DFT results

Calculations on the reaction Mo(N(CH3)2)4* → Mo(N(CH3)2)3* + N(CH3)2* on Si-terminated tetragonal MoSi2(112) precovered with 4.8 CH3 per nm² (1.65 nm² cell) with harmonic transition-state theory on RPBE//rev-vdW-DF2 (remark: the surface itself rearranges; the layer rearranges into a higher form than its reference, and a lower one may exist; DFT didn't follow the whole path; may be too fast, as any rise to the separated fragments isn't counted; the reactant is unbound in this method, so this means little) yield a lg(k_fwd/s⁻¹) at 200 °C of -46.0, a lg(k_fwd/s⁻¹) at 300 °C of -36.4 and a lg(k_fwd/s⁻¹) at 400 °C of -29.6.

Calculations on a short-circuited Pt(111)/Hf₀.₅Zr₀.₅O₂(111)/Pt(111) capacitor with the film in the ferroelectric Pca2_1 phase (6 cation planes thick, ordered alloy, fcc Pt strained to fit the film, abrupt single-domain model, polarization counted from cubic fluorite, with 1 O added for each outermost cation at its top interface, polarized away from the top interface) with PBEsol on r²SCAN+rVV10 geometries (remark: not checked against measurements; an electrode reconstructed) yield an out-of-plane electric field E_film (negative if opposed to the polarization P) of -3.9 MV/cm.